r2SCAN meta-GGA run on RbAu(SeO4)2 [C2/m] finished: wavenumber of the most intense infrared band = 669 cm⁻¹, absolute infrared intensity of the most intense band = 2411 km/mol, total IR intensity = 5383 km/mol, ω_LO,max = 995 cm⁻¹
r²SCAN and HSE06 run on hexagonal La3CoSiS7 [P63] finished: wavenumber of the most intense infrared band = 270 cm⁻¹, absolute infrared intensity of the most intense band = 1130 km/mol, total IR intensity = 5586 km/mol, ω_LO,max = 571 cm⁻¹
r²SCAN+U and HSE06 run on CsVMo2O8 [P-3m1] finished: wavenumber of the most intense infrared band = 802 cm⁻¹, absolute infrared intensity of the most intense band = 7272 km/mol, total IR intensity = 11202 km/mol, ω_LO,max = 966 cm⁻¹
r²SCAN+U and HSE06 run on rhombohedral GaCrF6 [R-3] finished: wavenumber of the most intense infrared band = 555 cm⁻¹, absolute infrared intensity of the most intense band = 1137 km/mol, total IR intensity = 2685 km/mol, ω_LO,max = 696 cm⁻¹